vdW-DF predicts that C8H18N2O4 [C2/m, No. 12] (P = 1 GPa) has a computed smallest direct gap of 4.968 eV. HSE06 hybrid DFT gives Y2CN2O2 [P-3m1, No. 164] a computed smallest direct gap of 5.271 eV.